Computed values

Ag2Cd2GaAsTe6 (Cm) was studied in DFT (r2SCAN), where its calculated band gap equals 1.25 eV.
NaSiB3 (R-3m) was studied in hybrid DFT (HSE06), where its calculated band gap equals 3.40 eV.